Q: What does TASK give for an O-vacancy complex with 2 N in place of 2 neighboring O, near the interface between amorphous HfO2 and the amorphous In2O3 beneath it (within non-crystalline HfO2, 5.4 Å from interface no. 1) (remark: one site in one model; a metastable level in HSE06; a nearby site is lower; a lower state of another sort isn't counted; the same calculation in HSE06 missed its lab check)?
A: The (+1/0) charge transition level above the VBM of amorphous In2O3 is 0.48 eV.